Computed values

formula	space group	system	functional	remark	magnetic moment [μB per atom]
NiZrF6	Fm-3m	+1.5% isotropic strain within the (001) plane	hybrid DFT (HSE06)	-	0.25
SrPbFeBiO6	F-43m	-	PBEsol+U	not the ground state	0.50
WFe2Ni	I4/mmm	-	OFR2	-	0.75
LiSrCuF6	P312	uniaxial strain ∥ [1-100]: +2.25%	PBEsol+SOC	-	0.22
MoTeS4	P2/m	-	vdW-DF-cx	-	0.24
Mn2PtGe	P4/mmm	ε = -3.6% along [100], all other strain components zero	hybrid DFT (HSE06)	-	2.13
AuO2F6	P-1	at 4 GPa	vdW-DF-C09	-	0.11
Re3S3SeTe2	Cm	-	rVV10	-	0.11
TiV2MoO6	R3	-1.2% isotropic strain within the (11-20) plane	DFT-PBEsol	-	0.20
La2FeZnO6	R-3	at 20 GPa	PBEsol+SOC	-	0.20
Pt6AuMn	Fm-3m	-	WC	not the ground state	0.60
CoAu5	Cmmm	-	DFT-PBEsol	not the ground state	0.29
wolframite NiWO4	-	ε_biax = +1.5% in the (010) plane, all other strains zero	B1WC	not the ground state	0.33
YMnPb	P63/mmc	on the lattice of ScMnPb	vdW-DF	-	0.96
Sr2FeCuO6	R-3	-	r2SCAN+SOC	-	0.43
CaOsRuO6	P312	fixed SrOsRuO6 cell	LAK	-	0.00
orthorhombic CuGeO3	-	ε = -1.5% along [010], all other strain components zero	LDA+U	not the ground state	0.20
Sc3Co2Ga	P4/mmm	-	DFT (r2SCAN)	-	0.18
ScTiRuFe	F-43m	-	DFT (r2SCAN)	doubtful	0.16
MoCo8	I4/mmm	-	DFT-PBEsol	-	0.99
Hf2CrN	Immm	-	hybrid DFT (HSE06)	doubtful: it relaxed to a cell whose proportions differ from the given one's by over 8%	0.60
Cs2MoF5	P4/mmm	-	DFT (r2SCAN)	not the ground state	0.38
BaNiZnCl6	P312	-	PBEsol+SOC	-	0.22
Co2NiIn2	R3m	-	DFT-PBEsol	-	0.55